ωB97X-D3(BJ) predicts that gaseous HfCl4(OH2) (name: aquatetrachlorohafnium) has a largest Cl-Hf-O angle of 172 degrees.